Al3V3O8 (R-3m), neutral O vacancy by r2SCAN => M_tot(with vacancy) − M_tot(pristine) 0.08 μ_B
Hf13Mo3N16 (R3m), neutral N vacancy by r2SCAN => M_tot(with vacancy) − M_tot(pristine) 0.00 μ_B
Mg3AsN (I4/mcm), neutral N vacancy by r2SCAN (remark: unsure) => M_tot(with vacancy) − M_tot(pristine) 0.00 μ_B
Tc33Ni9Pd22 (P-6m2, No. 187), neutral missing Ni atom by r2SCAN => M_tot(with vacancy) − M_tot(pristine) 0.00 μ_B
SnIrO4 (Cmmm), neutral O vacancy by r2SCAN => M_tot(with vacancy) − M_tot(pristine) 0.92 μ_B
MnTa3O6 (C2/m, No. 12), neutral missing O atom by r2SCAN => M_tot(with vacancy) − M_tot(pristine) 0.12 μ_B
TlNbO4 (P2/c, No. 13), neutral missing O atom by HSE06 => M_tot(with vacancy) − M_tot(pristine) 0.00 μ_B
Ti18Mo6N23 (Pmmm), neutral N vacancy by r2SCAN => M_tot(with vacancy) − M_tot(pristine) 0.00 μ_B
Ruddlesden–Popper Ba3Sn2O7, neutral missing O atom by r2SCAN => M_tot(with vacancy) − M_tot(pristine) 0.00 μ_B
NiThN2 (P4/mmm, No. 123), neutral missing N atom by r2SCAN => M_tot(with vacancy) − M_tot(pristine) 0.00 μ_B
CoScAlO4 (P2/m, No. 10), neutral missing O atom by r2SCAN+U => M_tot(with vacancy) − M_tot(pristine) 0.00 μ_B
HfVO3 (R-3, No. 148), neutral missing vanadium atom by r2SCAN+U => M_tot(with vacancy) − M_tot(pristine) 1 μ_B